Simulation summary

crystal; case; method; mean static permittivity (at fixed strain); static permittivity along the long axis a (at fixed strain); static permittivity along b (at fixed strain); static permittivity along the polar axis c (at fixed strain)
polar o-HfO2 co-doped on the cation sublattice with Al (6.25%) and Ta (6.25%); 0 GPa, Hf28Al2Ta2O64 quasirandom supercell, single configuration; PBEsol; 23.1; 19.8; 25.5; 24.0